Computed values

Sc₄Sb₃Se (Pmm2), neutral Sc antisite on the Sb site (site 1 of 3), 32-atom supercell
functional: r²SCAN+SOC
DOS within ~0.4 eV of EF: 0.604 states/eV per atom

intermetallic Mg₂Ag₃In (P-3m1)
functional: vdW-DF-cx
DOS within ~0.2 eV of EF: 0.235 states/eV per atom

barium lead tin oxide Ba₄PbSn₃O₁₂ (Im-3m), Cr at the Sn position, substitution level 1/6
functional: r2SCAN
net spin magnetisation per cell: 2 μ_B
maximum spin magnetic moment on a single atom: 1.877 μ_B

Sn₃Ge₄Si₅ (Cm), Sb at the Sn position (next to 2 Ge, 1 Si and 1 Sn), substitution level 1/6
functional: PBEsol
remark: doubtful: it relaxed to a cell whose proportions differ from the given one's by over 8%
substitution energy: 0.48 eV

magnesium lead tin selenide MgPb₂SnSe₄ (P-1), neutral vacant Pb site, vs. pure elements, 32 atoms/cell
functional: PBEsol
ΔEf: 1.37 eV

mercury zinc telluride HgZnTe₂ (P3m1)
functional: MACE-MPA-0 (machine-learned potential)
elastic stiffness coefficient c44: 14.37 GPa
Poisson's ratio (Voigt–Reuss–Hill average): 0.317
longitudinal wave velocity of the polycrystalline aggregate: 3.058 km s⁻¹
polycrystalline transverse sound velocity: 1.581 km s⁻¹
ΘD (elastic): 163.9 K

InHf₂C MAX phase
functional: PBEsol
volume: 17.2 Å³/atom

intermetallic Ir₂CoAl, (11-20) thin film, around 8 Å in thickness
functional: LDA
WF: 4.60 eV

SrHfO3 (P4/mbm)
functional: PBEsol
lowest photon energy hν with α ≥ 10 μm⁻¹: 4.565 eV
spectral reflectance at 589 nm: 13.98 %
optical constant n at 589 nm: 2.195
optical constant k at λ = 589 nm: 0.000
optical constant n at 193 nm: 2.674
optical constant k at λ = 193 nm: 1.016

Rb2PtTe2 (Immm), (100) surface, 8.0 Å film
functional: HSE06
WF: 3.36 eV

IrCoGa2 (P4/mmm), (110) surface, 8.3 Å film
functional: HISS
total magnetic moment per atom: 0.42 Bohr magnetons per atom

Pt₃Hf₂S₇Se₃ (Cm), two-dimensional (2D) nanosheet, 1-layer-thick film
functional: HSE06+D3(BJ)
remark: doubtful: it includes the strain energy of another functional's geometry
formation energy: -0.79 eV/atom

Ge9Si7 (Cm), As substituting for Ge (site 8 of 9), 1 in 18
functional: PBEsol
remark: doubtful: it relaxed to a cell whose proportions differ from the given one's by over 8%
substitution energy: 0.50 eV

intermetallic AuAg₂Sn₄ (C2/m), (001) face, film thickness 5.5 Å
functional: r2SCAN
remark: doubtful
DOS within ~0.2 eV of EF: 0.409 states/eV per atom

Li4SrBi2 (R-3m), (10-10) surface, 6.9 Å film
functional: PBEsol
E_vac − E_CBM: 3.15 eV

Sn2Pt2SSe7 (Cm), sheet, 2 layers
functional: r2SCAN
electron effective mass m*: 0.62 m_e